Task: estimate the HISS result for F_O in amorphous In-Ga-Zn-O (In:Ga:Zn = 5:1:3) (EF = E_CBM, chemical potentials from ½F2 and ½O2, O site with Zn–O bonds of 1.99 and 2.12 Å and In–O bonds of 2.08 and 2.19 Å before substitution) (remark: a learned potential made the glass; not checked against measurements; one site in one model; may include the glass's own relaxation).
Answer: formation energy (charge +1) -0.64 eV and formation energy (charge -1) 0.57 eV

Task: estimate the DD-PBE0 result for Cl occupying the oxygen site in underdense a-InGaZnO4 (ρ = 5.53 g cm⁻³) (EF = EC, relative to ½Cl2 and ½O2, O site with In neighbors at 2.14, 2.18, 2.25 and 2.26 Å in the pristine host) (remark: a learned potential made the glass; not checked against measurements; one site in one model).
Answer: formation energy (charge +1) 1.29 eV

Task: estimate the rev-vdW-DF2 result for Mo(NH3)Cl adsorbed on the Mo/N-terminated (001) surface of β-Mo2N (remark: this method missed its lab check).
Answer: formation energy (against Mo(s), HCl(g), NH3(g) and H2(g)) -1.56 eV

Q: What does rev-vdW-DF2 give for NH* on Al/Co-terminated CoAl(110) (remark: this method missed its lab check)?
A: The formation energy (against NH3(g) and H2(g)) is -0.51 eV.

Task: estimate the HISS result for near-interfacial H_i defect in an a-Al2O3/a-InGaZnO4 stack (on the a-InGaZnO4 side, 1.7 Å from interface 1, bonds: 1 O at charge +1, 1 Ga and 1 In at charge -1, Fermi level at the valence band maximum of a-InGaZnO4, chemical potential from H2 molecules) (remark: one site in one model; not checked against measurements).
Answer: formation energy (charge +1) -3.85 eV

Task: estimate the DFT-PBEsol result for a vacant W site on the (310) facet of bcc W (larger 156-site slab cell, bulk-terminated surface) (remark: not checked against measurements).
Answer: formation energy (against the bulk) 0.27 eV

Q: What does RPBE//rev-vdW-DF2 give for atomic H adsorbed on Si-terminated C54-TiSi2(111) precovered with 8.8 Br per nm² (slab cell with a surface area of 1.36 nm²) (remark: the same calculation in rev-vdW-DF2 missed its lab check on clean surfaces; the surface itself rearranges; the layer has a lower arrangement that the search missed; the search may have missed a lower arrangement of the layer; may include a further rebuilding of the surface; the layer is metastable)?
A: The formation energy (against H2(g)) is -0.21 eV and the change in adsorption energy from the clean surface (positive if weaker) is -0.08 eV.

Q: What does hybrid DFT (HSE06) give for substitutional F on the O site in amorphous In-Ga-O (In:Ga = 2:1) (site-averaged (n = 5), defect anion environment 1 In + 1 Ga, EF at the conduction band minimum, reference states ½F2 and ½O2) (remark: a learned potential made the glass; not checked against measurements; some of its traps are shallow in r2SCAN, and may ionise in a larger cell)?
A: The formation energy (charge -1) is 1.08 eV.

Q: What does RPBE//rev-vdW-DF2 give for NH adsorbed on Si-terminated hexagonal MoSi2(10-11) (remark: the same calculation in rev-vdW-DF2 missed its lab check)?
A: The formation energy (against NH3(g) and H2(g)) is -0.18 eV.

Q: What does hybrid DFT (HSE06) give for oxygen vacancy in amorphous In–Zn–O (In:Zn = 5:1) (site-averaged, EF at the CBM, relative to ½O2) (remark: a learned potential made the glass; not checked against measurements; some of its traps are shallow in r2SCAN, and may ionise in a larger cell)?
A: The formation energy (charge 0) is 3.16 eV.

Task: estimate the RPBE//rev-vdW-DF2 result for Ti(CH3CH(CH3)O)2(NH2) adsorbed on N/Ti-terminated TiN(100) (remark: the same calculation in rev-vdW-DF2 missed its lab check).
Answer: formation energy (against Ti(s), CH4(g), H2O(g), NH3(g) and H2(g)) 2.60 eV

Task: estimate the DFT (r2SCAN) result for interstitial O in amorphous In-Ga oxide (In:Ga = 1:5) (at a site where it rests at charge 0 as a peroxide ion, with O bonded to Ga at 1.91 Å, Ga at 2.07 Å, and O bonded to Ga at 1.98 Å, Ga at 2.29 Å, Fermi level at the conduction band minimum, against ½O2) (remark: a learned potential made the glass; not checked against measurements, and a related check on crystals missed; one site in one model).
Answer: formation energy (charge 0) 1.04 eV and formation energy (charge -2) -0.85 eV